| formula | case | theory | shortest bond from adsorbate N to surface Ru [Å] | largest change in C-N bond length on adsorption [Å] |
|---|---|---|---|---|
| Me2NH/Ru(10$\bar{1}$0) (clean surface) | coverage 1.09 per nm², intact | r2SCAN+rVV10 | 2.18 | 0.021 |